Computed values

crystal; space group; functional; spin moment of Pd [μB]
Pd; Fm-3m; vdW-DF3-opt2; 0.13